Simulation summary

Mo(110) (clean surface), ordered monolayer of the carboxylic acid C9H18O2 (R-COOH → RCOO* + ½ H2, R = octyl), molecular coverage 4.09 nm⁻², 2 per periodic cell by BEEF-vdW on rev-vdW-DF2 geometries (remark: this kind of calculation missed its lab check; such changes were mostly too negative; a carboxylate has bent over, and binds through its carbon too) -> work function shift relative to the uncoated surface -0.64 eV
clean monoclinic HfO₂(1̄11), ordered monolayer of the thiol C18H38S (R-SH → RS* + H*, R = octadecyl, H* on a surface anion), molecular coverage 2.29 nm⁻², 1 per periodic cell by r²SCAN+rVV10 on rev-vdW-DF2 geometries (remark: this kind of calculation missed its lab check; such changes were mostly too negative) -> ΔΦ (vacuum level shift, no band bending) -0.85 eV
Cu(100) (clean surface), ordered monolayer of the amine C18H39N (R-NH2 → RNH2*, R = octadecyl), molecular coverage 4.51 nm⁻², 2 per periodic cell by r²SCAN+rVV10 on rev-vdW-DF2 geometries (remark: this kind of calculation missed its lab check; such changes were mostly too negative) -> work function shift relative to the uncoated surface -2.73 eV
Co(0001) (clean surface), ordered monolayer of the carboxylic acid C7H6O2 (R-COOH → RCOO* + ½ H2, R = phenyl), molecular coverage 3.81 nm⁻², 2 per periodic cell by rev-vdW-DF2 (remark: this kind of calculation missed its lab check; such changes were mostly too negative) -> work function shift relative to the uncoated surface -1.60 eV
bare Au(111), ordered monolayer of the thiol C8H18S (R-SH → RS* + ½ H2, R = octyl), 3.92 molecules per nm², 2 per cell by optB88-vdW on rev-vdW-DF2 geometries (remark: this kind of calculation missed its lab check; without the metal adatoms that real thiolates bind; such changes were mostly too negative; noisy by about 0.05 eV; without the herringbone reconstruction) -> work function shift relative to the uncoated surface -1.35 eV
bare α-Al₂O₃(0001) slab, ordered monolayer of the thiol C11H22S (R-SH → RS* + H*, R = undec-10-enyl, H* on a surface anion), molecular coverage 5.11 nm⁻², 1 per periodic cell by optB88-vdW on rev-vdW-DF2 geometries (remark: this kind of calculation missed its lab check; such changes were mostly too negative) -> ΔΦ (vacuum level shift, no band bending) 0.85 eV
clean monoclinic ZrO₂(1̄11), ordered monolayer of the thiol C18H38S (R-SH → RS* + H*, R = octadecyl, H* on a surface anion), molecular coverage 4.51 nm⁻², 2 per periodic cell by BEEF-vdW on rev-vdW-DF2 geometries (remark: this kind of calculation missed its lab check; such changes were mostly too negative; protons moved, so the layer isn't quite the equation's product) -> ΔΦ (vacuum level shift, no band bending) -0.48 eV
hydrogen-terminated silicon (111) surface with a single hydrogen atom on every outermost silicon atom, ordered monolayer of the alkene C14H28 (Si-H* + R-CH=CH2 → Si-CH2CH2R*, R = dodecyl), molecular coverage 3.91 nm⁻², 2 per periodic cell by r²SCAN+rVV10 on rev-vdW-DF2 geometries (remark: this kind of calculation missed its lab check; such changes were mostly too negative) -> ΔΦ (vacuum level shift, no band bending) -0.75 eV